{"formula": "Ni3Cs2S4", "sg": "#194", "xc": "r2SCAN+rVV10", "bulk modulus B0 [GPa]": 31}
{"formula": "Mo2SrO7", "sg": "#67", "xc": "r²SCAN", "bulk modulus B0 [GPa]": 21}
{"formula": "Ir3Ni2Gd", "sg": "#191", "xc": "r²SCAN", "bulk modulus B0 [GPa]": 226}
{"formula": "GeSi2P4", "sg": "#82", "xc": "r²SCAN", "bulk modulus B0 [GPa]": 67}
{"formula": "Tc2N", "sg": "#194", "xc": "r²SCAN", "bulk modulus B0 [GPa]": 366}
{"formula": "Na5TaO5", "sg": "C2/c", "xc": "r2SCAN+rVV10", "bulk modulus B0 [GPa]": 64}
{"formula": "BiIn5AuAg2", "sg": "#156", "xc": "r²SCAN", "bulk modulus B0 [GPa]": 59}
{"formula": "ZnBaSi", "sg": "#194", "xc": "r2SCAN+rVV10", "bulk modulus B0 [GPa]": 50}